crystal	space group	theory	result
Y2UO6	Immm	DFT (r2SCAN)	number of electrons in occupied 4d states per Y atom 1.1; occupied Y 4d band center relative to the valence band maximum -2.80 eV; number of electrons in occupied 6d states per U atom 1.5; occupied U 6d band center relative to the valence band maximum -3.70 eV; number of electrons in occupied 5f states per U atom 2.4; occupied U 5f band center relative to the valence band maximum -1.90 eV
intermetallic CoIr2	Cm, No. 8	DFT (r2SCAN)	number of electrons in occupied 3d states per Co atom 7.6; mean energy of the filled cobalt 3d states measured from the Fermi level -2.85 eV; number of electrons in occupied 5d states per Ir atom 7.9; mean energy of the filled iridium 5d states measured from the Fermi level -3.87 eV
Sr2TaMoO6 (strontium tantalum molybdenum oxide)	Fm-3m, No. 225	r2SCAN+U	number of electrons in occupied 5d states per Ta atom 2.5; occupied Ta 5d band center relative to the valence band maximum -5.83 eV; number of electrons in occupied 4d states per Mo atom 4.1; occupied Mo 4d band center relative to the valence band maximum -3.53 eV; number of electrons in occupied 2p states per O atom 5.1; occupied O 2p band center relative to the valence band maximum -4.41 eV
intermetallic La3Ga11	Immm, No. 71	DFT (r2SCAN)	number of electrons in occupied 4p states per Ga atom 1.9; mean energy of the filled gallium 4p states measured from the Fermi level -3.52 eV
intermetallic MnPt12Ga3	P4/mmm, No. 123	DFT (r2SCAN)	number of electrons in occupied 4p states per Ga atom 2.1; mean energy of the filled gallium 4p states measured from the Fermi level -5.01 eV
gamma-LiIO3	-	DFT (r2SCAN)	number of electrons in occupied 5p states per I atom 2.3; occupied I 5p band center relative to the valence band maximum -4.64 eV; number of electrons in occupied 2p states per O atom 5.0; occupied O 2p band center relative to the valence band maximum -1.90 eV
TlInCr2O8 (thallium indium chromium oxide)	C2/m, No. 12	DFT (r2SCAN)	number of electrons in occupied 5p states per In atom 0.6; occupied In 5p band center relative to the valence band maximum -3.91 eV; number of electrons in occupied 3d states per Cr atom 3.9; occupied Cr 3d band center relative to the valence band maximum -3.68 eV; number of electrons in occupied 2p states per O atom 4.7; occupied O 2p band center relative to the valence band maximum -2.17 eV
Mg4Rh7Ge6 (magnesium rhodium germanide)	Im-3m, No. 229	DFT (r2SCAN)	number of electrons in occupied 4d states per Rh atom 8.5; mean energy of the filled rhodium 4d states measured from the Fermi level -2.42 eV; number of electrons in occupied 4s states per Ge atom 1.5; mean energy of the filled germanium 4s states measured from the Fermi level -8.86 eV; number of electrons in occupied 4p states per Ge atom 3.0; mean energy of the filled germanium 4p states measured from the Fermi level -3.38 eV
intermetallic Nb2V2W3	C2/m, No. 12	DFT (r2SCAN)	number of electrons in occupied 4d states per Nb atom 4.3; mean energy of the filled niobium 4d states measured from the Fermi level -2.15 eV; number of electrons in occupied 3d states per V atom 3.9; mean energy of the filled vanadium 3d states measured from the Fermi level -1.35 eV; number of electrons in occupied 5d states per W atom 5.0; mean energy of the filled tungsten 5d states measured from the Fermi level -2.19 eV
GdInTe2 (gadolinium indium telluride)	R-3m, No. 166	r2SCAN+rVV10	number of electrons in occupied 5s states per Te atom 1.7; occupied Te 5s band center relative to the valence band maximum -11.78 eV; number of electrons in occupied 5p states per Te atom 4.5; occupied Te 5p band center relative to the valence band maximum -3.31 eV
intermetallic Co3Ni4Pt2	C2/m, No. 12	DFT (r2SCAN)	number of electrons in occupied 3d states per Co atom 7.7; mean energy of the filled cobalt 3d states measured from the Fermi level -2.78 eV; number of electrons in occupied 3d states per Ni atom 8.8; mean energy of the filled nickel 3d states measured from the Fermi level -2.28 eV; number of electrons in occupied 5d states per Pt atom 9.0; mean energy of the filled platinum 5d states measured from the Fermi level -4.15 eV
RbCaNpBr6 (rubidium calcium neptunium bromide)	P-31c, No. 163	r2SCAN+U	number of electrons in occupied 4p states per Rb atom 6.0; occupied Rb 4p band center relative to the valence band maximum -10.27 eV; number of electrons in occupied 6d states per Np atom 1.7; number of electrons in occupied 5f states per Np atom 4.2; occupied Np 5f band center relative to the valence band maximum -0.30 eV; number of electrons in occupied 4p states per Br atom 5.5
Ca3Np2PuN6 (calcium neptunium plutonium nitride)	C2/m, No. 12	DFT (r2SCAN)	number of electrons in occupied 6d states per Np atom 1.8; mean energy of the filled neptunium 6d states measured from the Fermi level -3.40 eV; number of electrons in occupied 5f states per Np atom 3.8; mean energy of the filled neptunium 5f states measured from the Fermi level -1.19 eV; number of electrons in occupied 6d states per Pu atom 1.7; mean energy of the filled plutonium 6d states measured from the Fermi level -3.28 eV
Sr3PoO6	P21/c	DFT (r2SCAN)	number of electrons in occupied 6p states per Po atom 1.3; occupied Po 6p band center relative to the valence band maximum -4.00 eV; number of electrons in occupied 2p states per O atom 5.2; occupied O 2p band center relative to the valence band maximum -1.34 eV
intermetallic Zr2IrIn	P4/mmm, No. 123	DFT (r2SCAN)	number of electrons in occupied 4d states per Zr atom 3.1; mean energy of the filled zirconium 4d states measured from the Fermi level -2.24 eV; number of electrons in occupied 5d states per Ir atom 7.9; mean energy of the filled iridium 5d states measured from the Fermi level -3.36 eV; number of electrons in occupied 5s states per In atom 1.1; mean energy of the filled indium 5s states measured from the Fermi level -5.95 eV
BaB2S4	R-3, No. 148	r2SCAN+rVV10	number of electrons in occupied 5p states per Ba atom 6.0; occupied Ba 5p band center relative to the valence band maximum -11.76 eV; number of electrons in occupied 2p states per B atom 2.3; number of electrons in occupied 3p states per S atom 4.6; occupied S 3p band center relative to the valence band maximum -2.11 eV
Ag8P	I4/mmm	DFT (r2SCAN)	number of electrons in occupied 4d states per Ag atom 9.9; mean energy of the filled silver 4d states measured from the Fermi level -4.72 eV; number of electrons in occupied 3p states per P atom 4.1; mean energy of the filled phosphorus 3p states measured from the Fermi level -3.23 eV
intermetallic CaFe2Al3	Cmcm, No. 63	DFT (r2SCAN)	number of electrons in occupied 3d states per Fe atom 6.9; mean energy of the filled iron 3d states measured from the Fermi level -2.29 eV; number of electrons in occupied 3p states per Al atom 2.6; mean energy of the filled aluminum 3p states measured from the Fermi level -2.95 eV
Ti4CN3	Pm-3m, No. 221	DFT (r2SCAN)	number of electrons in occupied 3d states per Ti atom 2.5; mean energy of the filled titanium 3d states measured from the Fermi level -4.04 eV; number of electrons in occupied 2p states per C atom 3.4; mean energy of the filled carbon 2p states measured from the Fermi level -3.97 eV; number of electrons in occupied 2p states per N atom 4.2; mean energy of the filled nitrogen 2p states measured from the Fermi level -5.38 eV
Cs2PdI2Br2	Pmm2	r2SCAN+rVV10	number of electrons in occupied 5p states per Cs atom 6.0; occupied Cs 5p band center relative to the valence band maximum -7.20 eV; number of electrons in occupied 4d states per Pd atom 9.1; occupied Pd 4d band center relative to the valence band maximum -1.52 eV; number of electrons in occupied 5p states per I atom 5.4; occupied I 5p band center relative to the valence band maximum -1.34 eV
Hf6C3ON2	C2/m, No. 12	DFT (r2SCAN)	number of electrons in occupied 5d states per Hf atom 2.5; mean energy of the filled hafnium 5d states measured from the Fermi level -4.44 eV; number of electrons in occupied 2p states per C atom 3.4; mean energy of the filled carbon 2p states measured from the Fermi level -4.05 eV; number of electrons in occupied 2p states per O atom 4.9; mean energy of the filled oxygen 2p states measured from the Fermi level -7.08 eV
La6P2NSe3	C2/m, No. 12	r2SCAN+rVV10	number of electrons in occupied 5d states per La atom 1.8; mean energy of the filled lanthanum 5d states measured from the Fermi level -2.87 eV; number of electrons in occupied 4f states per La atom 0.2; mean energy of the filled lanthanum 4f states measured from the Fermi level -2.43 eV; number of electrons in occupied 3p states per P atom 3.7; mean energy of the filled phosphorus 3p states measured from the Fermi level -2.63 eV
AcCO	C2/m, No. 12	DFT (r2SCAN)	number of electrons in occupied 2p states per O atom 4.7; occupied O 2p band center relative to the valence band maximum -1.25 eV
TiF3 (titanium fluoride)	Cmmm, No. 65	r2SCAN+U	number of electrons in occupied 3d states per Ti atom 1.9; occupied Ti 3d band center relative to the valence band maximum -3.75 eV; number of electrons in occupied 2p states per F atom 5.6; occupied F 2p band center relative to the valence band maximum -5.95 eV
Cu5Mn2O10 (copper manganese oxide)	P-1, No. 2	r2SCAN+U	number of electrons in occupied 3d states per Cu atom 9.2; occupied Cu 3d band center relative to the valence band maximum -3.50 eV; number of electrons in occupied 3d states per Mn atom 4.8; occupied Mn 3d band center relative to the valence band maximum -4.32 eV; number of electrons in occupied 2p states per O atom 5.0; occupied O 2p band center relative to the valence band maximum -3.47 eV
intermetallic Ba2RhIrZn6	R-3m, No. 166	DFT (r2SCAN)	number of electrons in occupied 3d states per Zn atom 10; mean energy of the filled zinc 3d states measured from the Fermi level -7.17 eV
Sc2CoNi3	R-3m	DFT (r2SCAN)	number of electrons in occupied 3d states per Sc atom 2.0; mean energy of the filled scandium 3d states measured from the Fermi level -2.34 eV; number of electrons in occupied 3d states per Co atom 7.8; mean energy of the filled cobalt 3d states measured from the Fermi level -2.23 eV; number of electrons in occupied 3d states per Ni atom 8.8; mean energy of the filled nickel 3d states measured from the Fermi level -2.26 eV
intermetallic ScPt2In7	I4/mmm, No. 139	DFT (r2SCAN)	number of electrons in occupied 5p states per In atom 2.0; mean energy of the filled indium 5p states measured from the Fermi level -3.39 eV
Er3Ir4Ge13 (erbium iridium germanide)	Pm-3n, No. 223	DFT (r2SCAN)	number of electrons in occupied 4p states per Ge atom 2.6; mean energy of the filled germanium 4p states measured from the Fermi level -3.84 eV
intermetallic TiW5Cr6	Immm, No. 71	DFT (r2SCAN)	number of electrons in occupied 3d states per Ti atom 2.8; mean energy of the filled titanium 3d states measured from the Fermi level -1.75 eV; number of electrons in occupied 5d states per W atom 4.9; mean energy of the filled tungsten 5d states measured from the Fermi level -2.80 eV; number of electrons in occupied 3d states per Cr atom 5.2; mean energy of the filled chromium 3d states measured from the Fermi level -1.95 eV
CaAl2O(BO3)2	R32, No. 155	DFT (r2SCAN)	number of electrons in occupied 3p states per Al atom 0.7; occupied Al 3p band center relative to the valence band maximum -3.34 eV; number of electrons in occupied 2p states per B atom 1.0; occupied B 2p band center relative to the valence band maximum -4.59 eV; number of electrons in occupied 2p states per O atom 5.1; occupied O 2p band center relative to the valence band maximum -2.67 eV
Na8CeSi6O18	R-3m, No. 166	DFT (r2SCAN)	number of electrons in occupied 2p states per O atom 5.1; occupied O 2p band center relative to the valence band maximum -2.16 eV